Calculated properties

Calculations on Pd4AuAgSn4 (space group Pm) with vdW-DF-cx yield a computed energy gap of 0.00 eV.

Calculations on a sheet of ZrSSe (+1.5% biaxial strain in its plane) with PBEsol yield a hole effective mass (harmonic mean over directions) of 0.199 m_0, an energy relative to the unstrained structure of 4.117 meV atom⁻¹ and an average in-plane stress (tensile positive) of 1.244 N/m.

Calculations on CuZr2 (space group C2/m) with PBEsol yield a density of states within about 0.2 eV of the Fermi energy of 0.996 states/eV per atom.

Calculations on AlVAs2I2 (space group Cm) with PBE+D3(BJ) yield a density of states within about 0.2 eV of the Fermi energy of 0.296 states/eV per atom, a spin polarization ratio near the Fermi energy of 18.92 % and a largest single-site spin moment (m_max) of 0.803 μB.

Calculations on Zr3HfSe8 (space group C2/m) with PBEsol yield a ρ of 7.092 g/cm3, a mean distance to the closest neighbouring atom of 2.667 Å, a unit cell dimension a of 15.49 Å, a lattice parameter b of 4.962 Å, a c of 6.613 Å and a ∠(a, c) of the conventional cell of 92.98 °.

Calculations on NbTaP4 (space group Cm) (under uniaxial strain of +1.5% in the [100] direction) with PET-OMat-S (machine-learned potential) yield an energy relative to the unstrained structure of 2.847 meV atom⁻¹ and a σ_uniaxial (tensile > 0) of 3.725 GPa.

With PBE, we obtain for AlSc3N4 (space group C2/m) (remark: without LO-TO splitting) a highest phonon wavenumber at q = 0 (without LO–TO splitting) of 653 1/cm.

Calculations on Ga5AlP3As3 (space group P3m1) (P = 4.5 GPa) with PET-MAD-S 1.6 (machine-learned potential) yield a volume per atom of 20.4 Å3/atom.

Calculations on an atomically thin sheet of ZrTe2I2 with LDA yield a computed min. direct gap of 1.011 eV.

With PET-MAD-S 1.6 (machine-learned potential), we obtain for KAgBr2 (space group P4/mmm) a formation enthalpy of -1.17 eV per atom.

Calculations on SnMgO2 (space group P4mm) with HSE06@PBE yield a computed energy gap of 2.27 eV.

With WC, we obtain for Ge4SSe3 (space group Pm) (-0.5% (001) biaxial strain) a computed min. direct gap of 0.836 eV.